First-principles data

formula  symmetry  system  theory  WF [eV]
Ag8In3 (100)  C2/m  4.5 Å film  PBEsol  4.25
LaY4Ag (101)  P4/mmm  10.4 Å film  HISS+SOC  3.06
Ca2Au6Sb (10-10)  P-3m1  22.0 Å film  r2SCAN  3.81
TaCoTe2  P21/c  freestanding sheet, 1 layer  r²SCAN+rVV10  4.53